{"formula": "amorphous In-Ga-Zn oxide (In:Ga:Zn = 1:3:2)", "case": "Zn atom (bonded to 4 O; 2.88 Å from the defect) at interstitial H (charge -1; as H on metal; nearest metals Ga at 1.6 Å, Ga at 2.5 Å, Zn at 2.8 Å, Zn at 2.9 Å and Zn at 3.4 Å)", "xc": "LAK on r2SCAN geometries", "remark": "such values missed their lab check; a learned potential made the glass; usually not the lowest form at this charge; includes a lasting rearrangement of the glass", "⁶⁷Zn quadrupolar coupling constant C_Q [MHz]": 28.0}
{"formula": "a-InGaZnO4 at a low density of 5.53 g/cm³", "case": "Zn atom (bonded to 4 O; 3.71 Å from the defect) at interstitial H (charge +1; as a hydroxyl; nearest metals Ga at 2.4 Å, Ga at 2.6 Å, Zn at 2.6 Å, Zn at 2.9 Å and Ga at 3.0 Å)", "xc": "r²SCAN", "remark": "such values missed their lab check; a learned potential made the glass; the sign means little, as η is near 1", "⁶⁷Zn quadrupolar coupling constant C_Q [MHz]": -35.0, "EFG asymmetry parameter η": 1}
{"formula": "amorphous oxide with a metal composition of In:Ga:Zn = 5:1:3", "case": "Zn atom (bonded to 4 O; 3.90 Å from the defect) at an O vacancy holding two H (charge +2; as one H on metal and a hydroxyl; the missing O was bonded to 3 In and 1 Zn; nearest metals In at 2.0 Å, In at 2.5 Å, In at 2.6 Å, Zn at 2.6 Å and In at 3.6 Å)", "xc": "HSE06 on r2SCAN geometries", "remark": "such values missed their lab check; a learned potential made the glass", "⁶⁷Zn quadrupolar coupling constant C_Q [MHz]": 25.6}
{"formula": "amorphous In-Ga-Zn oxide (In:Ga:Zn = 1:1:2)", "case": "Zn atom (bonded to 5 O; to 4 O without the defect; 2.49 Å from the defect) at interstitial H (charge +1; as a hydroxyl; nearest metals Ga at 2.4 Å, Zn at 2.5 Å, Zn at 2.6 Å, Zn at 2.8 Å and Ga at 2.9 Å)", "xc": "LAK on r2SCAN geometries", "remark": "such values missed their lab check; a learned potential made the glass", "⁶⁷Zn quadrupolar coupling constant C_Q [MHz]": -25.9}